Simulation summary

crystal	symmetry	case	method	result
Sr2GeO2Te2	C2/m, no. 12	at p = 6 GPa	r²SCAN+D3(BJ)	calculated band gap 1.01 eV
Ca2IrNi3P4	P-4m2	at 16 GPa	SG4	calculated band gap 0.00 eV
Nb4RhCu	Cmmm, no. 65	-	PET-MAD-S 1.6 (machine-learned potential)	wavenumber of the lowest-lying optical phonon at the Brillouin zone centre (negative if imaginary) 38.77 1/cm
Li3AsO4	P-43n	+3% biaxial strain in the (001) plane	PBEsol	calculated direct gap Eg,dir 3.717 eV
Be2Cd3S4Te	R3m, no. 160	-	PBEsol	mean atomic volume 22.1 A^3/atom
InGa3P2Sb2	Cmm2, no. 35	-1.5% strain applied along the [100] axis	r2SCAN	unit cell dimension a 8.184 Å; b-axis length 8.366 Å; c-axis length 5.959 Å; calculated density 5.124 g/cm³; avg. NN distance rNN 2.492 Å; minimum first-shell distance around Sb 2.613 Å
TaSn3S4Te4	Pm, no. 6	at the lattice parameters of TaMo3S4Te4	r²SCAN+D3(BJ)	N(E) within ~0.4 eV of EF 0.401 states/eV per atom
Hf2TiSSe5	P3m1, no. 156	+0.5% equibiaxial strain in (0001)	LDA	calculated band gap 0.00 eV
TiV2W	Immm, no. 71	-	r2SCAN	mean atomic volume 14.8 A^3/atom
ferric antimonate	I41md, no. 109	-	HSE06	heat of formation -1.56 eV atom⁻¹
TaRhCoPt	Pmmm, no. 47	-0.5% strain applied along the [001] axis	PBEsol+DMFT	largest persistent d-electron local moment in the paramagnet 0.374 μB; largest instantaneous d-shell magnetic moment 1.486 μB; ratio of the quasiparticle effective mass to the band mass 1.467
MgCoSn2	Cmcm	on the lattice of MgIrSn2	vdW-DF2	N(E) within ~0.2 eV of EF 0.620 states/eV per atom